a free-standing (100) film of 6 cation layers cut from polar orthorhombic (Pca21) ZrO2, polar axis c, with 1 NH3 taken up on each face per 26 Å² cell; HSE06 on r2SCAN+rVV10 geometries (remark: not checked against measurements; sensitive to the arrangement of H; the k-mesh can miss a band edge); electron affinity (from the bulk band edge, mean of both faces): 1.93 eV
freestanding Hf₀.₅Zr₀.₅O₂ membrane with (100) faces and 6 cation layers, derived from the antipolar orthorhombic Pbca polymorph, indexed with a = 10.0 Å, b = 5.2 Å, c = 5.1 Å, Hf and Zr on alternating planes, each surface with 1 × (2 F in place of one O) per 27 Å²; HSE06 on r2SCAN+rVV10 geometries (remark: not checked against measurements; the k-mesh can miss a band edge); electron affinity (from the bulk band edge, mean of both faces): 4.24 eV
a free-standing (100) film of 6 cation layers cut from monoclinic (P21/c) HfO2, with 2 HCl taken up on each face per 27 Å² cell; one-shot HSE06 on r2SCAN+rVV10 orbitals and geometries (remark: not checked against measurements; sensitive to the arrangement of H; the k-mesh can miss a band edge); electron affinity (from the bulk band edge, mean of both faces): 3.60 eV